First-principles data

O on N's site in a stack of monoclinic ZrO2(010) between TiN(001) electrodes with 5.5 more O per nm², 4.3 Å inside the electrode from interface 1, at a site bonded to 6 Ti, 9.2×10¹³ per cm² by DFT-HSE06 (remark: one site in one model; not checked against measurements) => defect formation energy at the electrode Fermi level, referenced to O2 and N2 molecules -1.49 eV